Calculations on Bi_Sn in rutile tin dioxide [P4₂/mnm, #136] (most stable configuration of each charge state) with r²SCAN (remark: not checked against measurements) yield a relaxation volume for q = +1, EF at the VBM of 3.3 Å³, a relaxation volume in charge state +1 with the Fermi level at the conduction band minimum of 11.8 Å³, a biaxial strain coefficient of the formation energy ((001) plane, tensile strain positive) in charge state +1, Fermi energy at the valence-band maximum of -27 meV/% and a strain coefficient of the formation energy for uniaxial stress along [100], tension positive, charge state q = +1, EF = VBM of -5 meV/%. With HISS, we obtain for interstitial hydrogen in amorphous indium tungsten oxide (In:W = 14:1) (averaged over sites) (remark: a learned potential made the glass; not checked against measurements; single trapped electrons weren't searched, and may be lower in hybrids; some of its traps are shallow in r2SCAN, and may ionise in a larger cell) an E_CBM - E(+/-) of -0.55 eV and an E_CBM − ε(+1/-1), with any energy-lowering hop made in each charge state of -0.55 eV. With HISS, we obtain for missing O atom with F added, near the boundary of amorphous La₂O₃ on amorphous SiO₂ (0.3 Å from interface 1 on the amorphous SiO₂ side) (remark: one site in one model; a metastable level in HSE06; includes a wider rearrangement of the stack; its depth differs with its charge; the same calculation in HSE06 missed its lab check) a (0/-1) charge transition level above the VBM of amorphous La₂O₃ of 3.47 eV. With optB88-vdW//rev-vdW-DF2, we obtain for NH₂ on Cp-precovered Mo(321) (2.4 Cp/nm²) (lateral cell area: 1.67 nm²) (remark: the same calculation in rev-vdW-DF2 missed its lab check on clean surfaces; the layer rearranges into a lower form than its reference) a ΔEf [NH₃(g)/H₂(g) reference] of -1.44 eV.